{"compound": "amorphous SiO₂ with 4.1 OH/nm²", "system": "RuO4 adsorbed on a full inhibitor layer of methanesulfonic acid (bound by MeSO3H + OH* → CH3SO3* + H2O; 3.4 per nm²), 1.45 nm² supercell", "method": "rev-vdW-DF2//r2SCAN+rVV10", "remark": "not checked against measurements; one patch of a glass that a learned potential made; the slab has a lower form", "molecular adsorption energy (negative if bound) [eV]": -0.40}